1. clean α-quartz SiO2(0001) with its dangling bonds closed by Si-O-Si linkages, reaction ZrCl4 → ZrCl3* + Cl* (dissociative adsorption), 1.44 nm² supercell: RPBE//r²SCAN+rVV10 (remark: r2SCAN+rVV10 missed its lab check on barriers; another bond may react more easily; may be largely strain) reverse barrier -0.04 eV
2. ordered Hf0.5Zr0.5O2 (space group Pc, No. 7), Al_Hf-Al_Zr, polar orthorhombic phase, Hf and Zr in alternate (001) planes, charge -1, spin 1/2, about C1 symmetry, nucleus: Al with 6 O at 1.85 to 1.99 Å, part of the defect, 1.99 Å from the atom with the most spin: PBEsol on HSE06 geometries (remark: this charge is never the stable one; the isotropic part lacks core polarization) ²⁷Al isotropic hyperfine coupling constant -20.6 MHz, axial part b of the aluminum-27 hyperfine interaction (A∥ = A_iso + 2b) 0.59 MHz